Relaxed structures from a DFT study of C substituting for Si at the coincidence interface of tetragonal MoSi2(110) with N-terminated wurtzite AlN(000-1)

They can include metastable forms and reference structures, such as a clean host or a free molecule. Learned potentials proposed many of the starting structures, and made any amorphous part.

A slab (Al36Mo27N36Si54, net moment 6 μB), relaxed in r2SCAN with the first 30 atoms held:
153
Lattice="9.0347 0 0 4.4959 7.8367 0 0 0 37.78" pbc="T T F"
N 1.298 1.207 13.974
N 8.833 3.816 14.021
N 7.306 6.453 14.024
N 4.281 1.218 14.091
N 7.326 1.229 14.098
N 2.79 3.796 14.084
N 5.795 3.817 14.109
N 4.314 6.432 14.093
N 10.301 6.428 14.138
Al 2.757 0.34 14.695
Al 8.858 0.356 14.735
Al 10.304 2.911 14.682
Al 5.811 0.359 14.801
Al 4.296 2.95 14.805
Al 7.338 2.995 14.759
Al 8.756 5.531 14.757
Al 5.85 5.563 14.759
Al 11.84 5.551 14.793
Si 12.154 7.495 17.202
Mo 0.936 0.997 17.265
Si 7.702 2.291 17.278
Si 9.954 3.616 17.256
Mo 7.682 4.904 17.3
Si 5.426 6.222 17.276
Si 9.951 6.218 17.268
Si 7.698 7.517 17.259
Mo 5.437 1.001 17.413
Si 3.211 2.314 17.371
Si 5.39 3.575 17.36
Mo 3.178 4.898 17.41
N 5.815 0.337 6.499
N 10.325 2.952 6.505
N 5.798 5.564 6.502
N 4.301 2.95 6.749
N 11.822 5.565 6.749
N 2.804 0.339 6.754
N 8.824 0.337 6.755
N 7.311 2.95 6.75
N 8.813 5.565 6.752
Al 4.383 1.169 7.102
Al 7.246 1.169 7.107
Al 1.295 1.293 7.096
Al 2.726 3.784 7.1
Al 8.888 3.782 7.097
Al 5.806 3.906 7.101
Al 4.364 6.392 7.106
Al 7.234 6.392 7.099
Al 10.318 6.52 7.108
N 1.294 1.206 9.039
N 4.314 1.214 9.042
N 7.317 1.212 9.047
N 2.803 3.83 9.041
N 5.807 3.821 9.04
N 8.812 3.826 9.039
N 4.29 6.433 9.046
N 7.308 6.433 9.039
N 10.322 6.437 9.047
Al 2.809 0.339 9.621
Al 8.82 0.335 9.634
Al 4.304 2.952 9.643
Al 7.31 2.951 9.641
Al 10.328 2.956 9.615
Al 5.799 5.561 9.637
Al 8.817 5.567 9.637
Al 5.815 0.338 9.658
Al 11.822 5.565 9.658
N 2.812 0.34 11.526
N 8.813 0.332 11.546
N 10.33 2.957 11.522
N 8.82 5.568 11.546
N 5.814 0.336 11.581
N 4.303 2.951 11.559
N 7.306 2.951 11.557
N 5.797 5.558 11.554
N 11.819 5.566 11.582
Al 1.296 1.209 12.087
Al 8.822 3.825 12.13
Al 7.309 6.438 12.132
Al 4.303 1.213 12.171
Al 7.32 1.215 12.183
Al 2.796 3.818 12.166
Al 5.803 3.821 12.177
Al 4.298 6.434 12.18
Al 10.311 6.432 12.21
Si 4.323 0.34 19.541
Si 8.851 0.348 19.481
Si 2.036 1.634 19.533
Si 6.563 1.639 19.54
Mo 8.827 2.95 19.541
Si 6.575 4.263 19.536
Si 11.087 4.261 19.538
Si 4.294 5.559 19.538
Si 8.803 5.553 19.503
Mo 6.557 6.869 19.54
Mo 4.305 2.948 19.612
Mo 11.078 6.87 19.565
Mo 0.924 0.988 21.805
Mo 5.444 0.99 21.824
Si 3.187 2.299 21.814
Si 7.71 2.301 21.803
Si 5.434 3.6 21.815
Si 9.94 3.598 21.801
Mo 3.175 4.911 21.821
Mo 7.694 4.911 21.811
Si 5.443 6.224 21.805
Si 9.957 6.222 21.799
Si 7.673 7.511 21.804
Si 12.189 7.516 21.792
Si 4.322 0.337 24.075
Si 8.841 0.338 24.051
Si 2.042 1.63 24.057
Si 6.557 1.636 24.092
Mo 8.832 2.944 24.068
Mo 4.309 2.958 24.065
Si 6.584 4.263 24.072
Si 11.088 4.266 24.062
Si 4.294 5.559 24.066
Si 8.808 5.556 24.077
Mo 6.558 6.871 24.081
Mo 11.073 6.86 24.069
Mo 0.911 0.99 26.318
Mo 5.46 0.999 26.29
Si 3.217 2.314 26.267
Si 7.707 2.295 26.341
Si 5.439 3.595 26.347
Si 9.957 3.594 26.336
Mo 3.182 4.901 26.327
Mo 7.697 4.889 26.331
Si 5.448 6.196 26.338
Si 12.196 7.522 26.329
Si 9.95 6.242 26.362
Si 7.71 7.486 26.442
Si 2.385 1.338 28.27
Si 8.829 0.412 28.537
Mo 11.098 6.887 28.547
Si 6.436 1.611 28.584
Mo 4.262 3.006 28.616
Mo 8.867 2.987 28.591
Si 6.645 4.163 28.603
Si 11.046 4.312 28.581
Si 4.298 5.518 28.591
Si 8.812 5.695 28.559
Mo 6.499 6.734 28.618
Mo 2.03 1.433 30.592
Mo 4.295 6.963 30.647
Si 8.546 1.642 30.675
Si 6.426 0.47 30.814
Si 10.011 3.682 30.803
Mo 3.563 4.032 30.783
Si 5.924 5.011 30.806
Si 10.957 5.973 30.869
Si 4.431 1.74 31.001
Si 6.884 7.005 31.216
